Computed values

Compound; Symmetry; System; Theory; Result; expt.
FePd8; I4/mmm; -; SevenNet-l3i5 (machine-learned potential); "elastic constant C44 93.61 GPa; Poisson's ratio (Hill average) 0.330; longitudinal speed of sound in a polycrystal 4.586 km/s; transverse speed of sound in a polycrystal 2.310 km/s; elastic Debye temperature 313.4 K"; -
Ca3YPt4; I4/mmm; +0.75% uniaxial strain parallel to [001]; r2SCAN; "density of states within about 0.2 eV of the Fermi level 0.301 states/eV per atom; energy relative to the unstrained cell 0.373 meV/atom; uniaxial stress, positive in tension 0.749 GPa"; -
wurtz-stannite MgCu2SiS4; -; biaxial ε∥ = +1%, (001) plane; HSE06; calculated band gap 3.04 eV; unstrained MgCu2SiS4 (orthorhombic, Pmn21): band gap 3.2 eV
RePd5; Cmmm; -; PBEsol; volume 14.4 Å³ per atom; -